{"formula": "orthorhombic LiPb2PaS5", "sg": "Cmc2_1", "xc": "r2SCAN+rVV10", "mean Bader basin volume (Li) [Å³]": 3.6, "mean Bader basin volume (Pb) [Å³]": 25.0, "mean Bader basin volume (Pa) [Å³]": 18.7, "mean Bader basin volume (S) [Å³]": 29.3}
{"formula": "monoclinic Bi2RuO6", "sg": "C2/m", "xc": "r2SCAN", "mean Bader basin volume (Bi) [Å³]": 17.2, "mean Bader basin volume (Ru) [Å³]": 9.6, "mean Bader basin volume (O) [Å³]": 12.5}
{"formula": "trigonal Ag2Au4Zn9", "sg": "P-3m1", "xc": "r2SCAN", "mean Bader basin volume (Ag) [Å³]": 16.8, "mean Bader basin volume (Au) [Å³]": 21.1, "mean Bader basin volume (Zn) [Å³]": 13.0}
{"formula": "orthorhombic MgNi14Ir", "sg": "Amm2", "xc": "r2SCAN", "mean Bader basin volume (Mg) [Å³]": 4.5, "mean Bader basin volume (Ni) [Å³]": 11.1, "mean Bader basin volume (Ir) [Å³]": 17.5}
{"formula": "orthorhombic Ti2NbGa3", "sg": "Cmmm", "xc": "r2SCAN", "mean Bader basin volume (Ti) [Å³]": 11.5, "mean Bader basin volume (Nb) [Å³]": 16.9, "mean Bader basin volume (Ga) [Å³]": 18.1}
{"formula": "tetragonal La2Ir4SnSb3", "sg": "P-4m2", "xc": "r2SCAN", "mean Bader basin volume (La) [Å³]": 21.8, "mean Bader basin volume (Ir) [Å³]": 23.7, "mean Bader basin volume (Sn) [Å³]": 18.2, "mean Bader basin volume (Sb) [Å³]": 20.2}
{"formula": "RbNp2F8", "sg": "C2/m", "xc": "r2SCAN+U", "mean Bader basin volume (Rb) [Å³]": 24.4, "mean Bader basin volume (Np) [Å³]": 16.6, "mean Bader basin volume (F) [Å³]": 14.6}
{"formula": "hexagonal YPd3Ga2", "sg": "P6_3/mmc", "xc": "r2SCAN", "mean Bader basin volume (Y) [Å³]": 14.7, "mean Bader basin volume (Pd) [Å³]": 19.5, "mean Bader basin volume (Ga) [Å³]": 14.7}
{"formula": "rhombohedral K4Y3BiSe8", "sg": "R-3m", "xc": "r2SCAN+rVV10", "mean Bader basin volume (K) [Å³]": 21.3, "mean Bader basin volume (Y) [Å³]": 15.4, "mean Bader basin volume (Bi) [Å³]": 23.3, "mean Bader basin volume (Se) [Å³]": 38.5}
{"formula": "tetragonal Ca2ScIr4Ge3", "sg": "P-4m2", "xc": "r2SCAN", "mean Bader basin volume (Ca) [Å³]": 13.2, "mean Bader basin volume (Sc) [Å³]": 10.6, "mean Bader basin volume (Ir) [Å³]": 24.8, "mean Bader basin volume (Ge) [Å³]": 16.4}
{"formula": "orthorhombic AuICl2", "sg": "Pnma", "xc": "r2SCAN+rVV10", "mean Bader basin volume (Au) [Å³]": 24.1, "mean Bader basin volume (I) [Å³]": 35.8, "mean Bader basin volume (Cl) [Å³]": 28.6}
{"formula": "cubic MgRuIrSb", "sg": "F-43m", "xc": "r2SCAN", "mean Bader basin volume (Mg) [Å³]": 4.9, "mean Bader basin volume (Ru) [Å³]": 18.6, "mean Bader basin volume (Ir) [Å³]": 22.1, "mean Bader basin volume (Sb) [Å³]": 16.5}
{"formula": "Na2BiSbSe4", "sg": "I-4m2", "xc": "r2SCAN+rVV10", "mean Bader basin volume (Na) [Å³]": 9.2, "mean Bader basin volume (Bi) [Å³]": 23.4, "mean Bader basin volume (Sb) [Å³]": 22.8, "mean Bader basin volume (Se) [Å³]": 34.4}
{"formula": "orthorhombic Rb2ZrSe3", "sg": "Cmcm", "xc": "r2SCAN+rVV10", "mean Bader basin volume (Rb) [Å³]": 30.1, "mean Bader basin volume (Zr) [Å³]": 14.9, "mean Bader basin volume (Se) [Å³]": 42.8}
{"formula": "orthorhombic KAgCdSe2", "sg": "Cmme", "xc": "r2SCAN+rVV10", "mean Bader basin volume (K) [Å³]": 23.1, "mean Bader basin volume (Ag) [Å³]": 24.1, "mean Bader basin volume (Cd) [Å³]": 19.3, "mean Bader basin volume (Se) [Å³]": 35.2}
{"formula": "orthorhombic MgAgZnGa2", "sg": "Cmcm", "xc": "r2SCAN", "mean Bader basin volume (Mg) [Å³]": 6.9, "mean Bader basin volume (Ag) [Å³]": 22.9, "mean Bader basin volume (Zn) [Å³]": 19.1, "mean Bader basin volume (Ga) [Å³]": 19.2}